First-principles data

crystal & case & theory & remark & result \\
\hline
amorphous SiO2 with 4.1 OH per nm² & band of the antisymmetric C-H stretch of CH3 bonded to Si (4 modes per cell) at the reacting site after the step O-H* + SiMe3(NC4H8) → O-SiMe2(NC4H8)* + CH4, 1.5 nm² cell & r2SCAN+rVV10 & such values missed their lab check in r2SCAN+rVV10; one small patch, and a learned potential made the glass; the product may have lower forms & harmonic band position averaged over modes with intensities as weights 3105 cm^-1; Morse estimate of the anharmonic vibrational wave number 2978 cm^-1; ν̃_harm with H replaced by ²H 2296 cm^-1 \\
β-Si3N4(0001) with 6.0 NH2 and 6.0 NH per nm² & band of the skeletal bend at C bonded to O and Ru (mixed with the skeletal bend at Ru bonded to six C and N; the higher in wavenumber of 2 such; one mode per cell) at the reacting site after the step Ru(chd)(CO)3 → Ru(chd)(CO)2* + CO (chd = 1,3-cyclohexadiene), 1.5 nm² cell & rev-vdW-DF2 & such values missed their lab check in r2SCAN+rVV10; the product may have lower forms; less sure, as it couples to atoms that were held & harmonic frequency 589 cm^-1 \\
Si(001)-2×1 with all other surface sites capped by H & band of the symmetric Ge-H stretch of GeH2 bonded to two Ge (one mode per cell) at the reacting site after the step Ge2H6(g) → Ge2H5* + H* (at the two atoms of one dimer (bare Si and bare Ge)), cell area 2.4 nm² & r2SCAN+rVV10 & the product may have lower forms & harmonic frequency 2100 cm^-1; Morse estimate of the anharmonic vibrational wave number 2021 cm^-1; ν̃_harm with H replaced by ²H 1492 cm^-1 \\
adsorbate-free Ru(0001) & band of the rock of CH3 bonded to C (mixed with the skeletal bend at CH bonded to two C and O; the 4th highest in wavenumber of 4 such; one mode per cell) at the reacting site after the step AlMe2(OiPr) → AlMe(OiPr)* + Me*, cell area 1.0 nm² & PBEsol & such values missed their lab check in r2SCAN+rVV10; the product may have lower forms & harmonic frequency 374 cm^-1 \\
hydroxylated α-Al2O3(0001) (15.3 bridging OH/nm²) & band of the bend of OH bonded to two Al (the higher in wavenumber of 2 such; 5 modes per cell) at the reacting site before the step O-H* + RuCp2 → O-Ru(C5H5)* + CpH, cell area 1.4 nm² & rev-vdW-DF2 & such values missed their lab check in r2SCAN+rVV10 & harmonic band position averaged over modes with intensities as weights 917 cm^-1 \\
OH-terminated amorphous InGaZnO4 (6.9 OH nm⁻²) & band of the Ga-O stretch of O bonded to Ga and Si (one mode per cell) at the reacting site before the step O-SiH2(NEt2)* + H2O → O-SiH2(OH)* + HNEt2 (earlier: SiH2(NEt2)2 binds at O-H and loses NEt2 as HNEt2), cell area 1.2 nm² & PBEsol & such values missed their lab check in r2SCAN+rVV10; one small patch, and a learned potential made the glass & harmonic frequency 566 cm^-1 \\
4H-SiC & gallium-on-silicon substitution next to a boron-on-silicon substitution, 4H polytype, charge -1, C1 symmetry, local vibrational mode: the highest of 3, in a phonon gap & HSE06 at r2SCAN's lattice & its lab check passed, but had no case like this & harmonic wavenumber for a supercell of 96 lattice sites with single-k-point sampling 710 cm^-1 \\
amorphous HfO2 with 6.7 OH per nm² & band of the bend of OH bonded to two Hf (mixed with the antisymmetric Hf-O stretch of O bonded to two Hf; the 2nd highest in wavenumber of 4 such; 2 modes per cell) at the reacting site after the step O-H* + HfCl4 → O-HfCl3* + HCl, 1.2 nm² cell & PBEsol & such values missed their lab check in r2SCAN+rVV10; one small patch, and a learned potential made the glass; the product may have lower forms & harmonic band position averaged over modes with intensities as weights 803 cm^-1 \\